In2GaAs3 [P3m1] / PET-OMat-S (machine-learned potential) / bulk modulus 51 GPa
ordered Ta0.5Nb0.5N [Pmm2] / LDA / bulk modulus 367 GPa
Mn5Co4Pd [P4/mmm] / PET-OMat-S (machine-learned potential) / bulk modulus 189 GPa
zinc silicon nitride [P3m1] / GGA-PBEsol / bulk modulus 184 GPa